| Formula | Space group | Method | Result |
|---|---|---|---|
| VMn$_{3}$Ir$_{4}$ | Pmmm, #47 | r2SCAN | states at Fermi level with spin-orbit coupling 0.53 per eV per atom; cohesive energy with spin-orbit coupling 5.48 eV/atom |
| Ni$_{3}$TiSn$_{2}$(PO$_{4}$)$_{6}$ | R3, #146 | r²SCAN+U | other spins edge below the valence band top 0.10 eV; other spins edge above the conduction band bottom 0.00 eV |